The neutral Cd vacancy in ScCdAlO<sub>4</sub> in R3m, no. 160 (28-atom supercell) was studied in HSE06 hybrid DFT, where its calculated largest spacing between adjacent energy levels near the Fermi level equals 2.709 eV, its calculated HOMO-LUMO gap equals 0.659 eV, its total magnetic moment per cell equals 2 μ_B and its largest local magnetic moment (spin contribution) equals 0.493 μ_B. W<sub>2</sub>MoSi<sub>6</sub>(001) in C222, no. 21 (t<sub>film</sub> = 6.6 Å) was studied in DFT-LDA, where its WF equals 4.58 eV. Within DFT (PBE), substitutional Zn on the Al site (next to 8 Al, 2 Nb and 2 Ta) in TaNbAl<sub>6</sub> in C2/m, no. 12 (sublattice concentration 1/18) (remark: doubtful: it includes the strain energy of another functional's geometry) is found to have a substitution energy E<sub>sub</sub> of 0.31 eV. NiCu<sub>2</sub>Al<sub>3</sub> in P2/m, no. 10 was studied in DFT (PBE), where its DOS within ~0.4 eV of E<sub>F</sub> equals 0.221 states/eV per atom. Within DFT-LDA, Ni<sub>2</sub>GaBi(100) in Pmn2<sub>1</sub>, no. 31 (t<sub>film</sub> = 6.1 Å) (remark: doubtful: the k-mesh, or the interpolation on it, may be too coarse) is found to have a DOS within ~0.2 eV of E<sub>F</sub> of 0.730 states/eV per atom. Substitutional Pb on the Ga site in InGaS<sub>3</sub> in R3c, no. 161 (sublattice concentration 1/8) was studied in BLYP (remark: doubtful), where its total magnetic moment per cell equals 0.003 μ_B and its largest local magnetic moment (spin contribution) equals 0.000 μ_B. Within DFT (PBEsol), the (11-20) surface of GaTaC2 in R3m (5.2 Å film) is found to have an IP of 3.97 eV. YB<sub>2</sub>C<sub>2</sub>(101) in P4/mbm, no. 127 (t<sub>film</sub> = 8.8 Å) was studied in PET-OMat-S (machine-learned potential), where its surface formation energy equals 1.82 J m⁻². The neutral Mg vacancy in LiMg<sub>2</sub>Pt in Fm-3m, no. 225 (32-atom host supercell, chemical potentials taken from the elemental phases) was studied in PET-OMAD-S (machine-learned potential), where its formation energy E<sub>f</sub> equals 1.22 eV. Within DFT (PBEsol), sodium germanate (Na<sub>2</sub>GeO<sub>3</sub>) in Cm, no. 8 is found to have a cell length a of 6.254 Å, a unit-cell parameter b of 10.87 Å and a c lattice constant of 4.909 Å. Within HSE06@PBE, the (11-20) surface of Zn4SSe2Te in P3m1 (8.0 Å film) is found to have an E<sub>vac</sub> − E<sub>CBM</sub> of 3.22 eV. MoAlSi in P3212 was studied in r2SCAN meta-GGA, where its volume per atom equals 14.2 A^3/atom. Within r2SCAN meta-GGA, SrAl<sub>2</sub>Si<sub>2</sub>(11-20) in P-3m1, no. 164 (t<sub>film</sub> = 6.3 Å) is found to have an E<sub>vac</sub> − E<sub>CBM</sub> of 3.80 eV. Within DFT (PBEsol), substitutional Cd on the In site (site 2 of 2) in Ag<sub>3</sub>Cu<sub>3</sub>In<sub>2</sub> in Pmm2, no. 25 (dopant: Cd, 25%) is found to have a cell length a of 3.888 Å, a unit-cell parameter b of 4.036 Å, a c lattice constant of 7.954 Å, a ⟨d<sub>NN</sub>⟩ (dopant site, 12-fold coordination) of 2.804 Å and a ΔV/V (per-atom volumes) of -0.621 %. The (11-20) surface of ZnSiN2 in P3m1 (4.6 Å film) was studied in PBE0@PBE, where its calculated min. direct gap equals 3.235 eV. A Bi dopant on a Mo site (BiMo) (site 1 of 3) in Mo3ReS8 in Pmm2, orthorhombic (substituted fraction x = 1/6) was studied in PBE+D3(BJ), where its DOS within ~0.4 eV of E<sub>F</sub> equals 0.413 states/eV per atom. Within WC, MnFe(101) in P4/mmm, no. 123 (t<sub>film</sub> = 9.9 Å) (remark: doubtful) is found to have a DOS within ~0.2 eV of E<sub>F</sub> of 1.670 states/eV per atom. Li substituting for Zn in ScZnAlO4 in R3m (under -3% of biaxial strain in the (0001) plane (on the ordered crystal's own axes), 1 in 4) was studied in r2SCAN meta-GGA (remark: doubtful), where its total magnetic moment per cell equals 1 μ_B and its largest local magnetic moment (spin contribution) equals 0.167 μ_B. An ultrathin sheet of Pt<sub>2</sub>SSe<sub>3</sub> in C2/m, no. 12 (number of layers: 2) was studied in PBE+D3(BJ), where its mean nearest-neighbor separation equals 2.464 Å, its thickness between the outermost atoms equals 17.25 Å and its mean interlayer distance equals 9.743 Å. The (110) surface of alpha-SnS in Pnma (3.8 Å film) was studied in HSEsol, where its calculated min. direct gap equals 1.634 eV. Measurements on bulk SnS (orthorhombic, Pnma) find a smallest direct gap of 1.3 eV (bulk). Sn<sub>2</sub>SiGe<sub>3</sub>(100) in Imm2, no. 44 (6.3-Å-thick slab passivated with hydrogen) was studied in r2SCAN meta-GGA, where its E<sub>vac</sub> − E<sub>CBM</sub> equals 3.69 eV. Within PBEsol+D3(BJ), Mg<sub>4</sub>ZnHg<sub>3</sub>Se<sub>2</sub>Te<sub>6</sub> in Cm, no. 8 (remark: doubtful: it includes the strain energy of another functional's geometry) is found to have an enthalpy of mixing ΔH<sub>mix</sub> from the Pmm2 end members Mg<sub>2</sub>Hg<sub>2</sub>SeTe<sub>3</sub> and Mg<sub>2</sub>Zn<sub>2</sub>SeTe<sub>3</sub> of 0.213 meV per atom. L10 PdNi(110) (t<sub>film</sub> = 3.8 Å) was studied in r2SCAN meta-GGA, where its magnetic moment per atom equals 0.62 μ_B/atom. BAlAsBi in R3m, no. 160 was studied in DFT (PBEsol), where its volume per atom equals 21.8 A^3/atom.